## InGa2BN4 (P3m1, #156)
DFT (PBE) results
V/N: 11 Å3/atom

## La2ScAlO6 (I4/m, #87)
DFT (r2SCAN) results
remark: doubtful: it includes the strain energy of another functional's geometry
formation energy: -3.8 eV atom⁻¹

## Au2In (P63/mmc, #194), at 10 gigapascals
PW91 results
calculated energy gap: 0.0 eV

## HZO (I41/a, #88), -1% axial strain in the [001] direction
DFT (PBE) results
average Poisson strain: 0.100 %